* RbTlIn2I2Cl2 (space group P2/m): hybrid DFT (HSE06) (remark: doubtful: the cell and its end members may not have kept one structure) energy of mixing from RbTlIn2I4 and RbTlIn2Cl4 in the P2/m structure 50.21 meV/atom